r2SCAN on r2SCAN+rVV10 geometries gives a Br atom (bonded to Hf; one of 4 alike) of gaseous hafnium tetrabromide (HfBr4) (isolated molecule) a Bader charge of Br (ground state) of -0.54 e and a Bader charge of Br (with the core hole, counting its charge) of 0.15 e. r2SCAN on r2SCAN+rVV10 geometries gives a Br atom (bonded to Si of the surface) of reacted SiBr4 (split into Br3Si (on Si) and Br (on Si)) on adsorbate-free Si(100) with buckled Si-Si dimers in a p(2×2) arrangement (surface coverage 0.85 nm⁻²) (remark: other products may be lower) a Bader charge of Br (ground state) of -0.67 e, a Bader charge of Br (with the core hole, counting its charge) of 0.02 e and an adsorbate's gain of Bader electrons with the core hole (which overstates the charge transfer) of 0.09. r2SCAN on r2SCAN+rVV10 geometries gives a Br atom (in Br3Si; bonded to Si, and to Cu of the surface; one of 2 alike) of reacted SiBr4 (split into Br3Si (on Cu) and Br (on Cu)) on pristine copper (111) substrate (surface coverage 1.14 nm⁻²) (remark: other products may be lower) a Bader charge of Br (ground state) of -0.59 e, a Bader charge of Br (with the core hole, counting its charge) of -0.02 e, an adsorbate's gain of Bader electrons with the core hole (which overstates the charge transfer) of 0.64 and a range of the initial-state Br 3d5/2 shifts over the like atoms (highest less lowest) of 0.14 eV. r2SCAN on r2SCAN+rVV10 geometries gives a Br atom (in Br4Hf; bonded to Hf, and to 3 W of the surface; one of 2 alike) of reacted HfBr4 (split into Br2Hf (on W) and 2 × Br (on W)) on pristine tungsten (110) substrate (surface coverage 0.88 nm⁻²) (remark: other products may be lower) a Bader charge of Br (ground state) of -0.57 e, a Bader charge of Br (with the core hole, counting its charge) of -0.10 e and an adsorbate's gain of Bader electrons with the core hole (which overstates the charge transfer) of 0.63.